## amorphous Zn44Sn29In27 oxide
r²SCAN results
remark: a learned potential made the glass
static k value: 15.2

## amorphous Si57Al26Zr11B6 oxynitride with 45% N
r²SCAN results
remark: a learned potential made the glass
static k value: 8.38

## amorphous Si66Zr19Mg15 oxynitride with 35% N
r²SCAN results
remark: a learned potential made the glass
static k value: 9.89

## Ge–As–Se glass (40 at.% Ge, 6 at.% As and 54 at.% Se)
r²SCAN results
remark: a learned potential made the glass
static k value: 15.0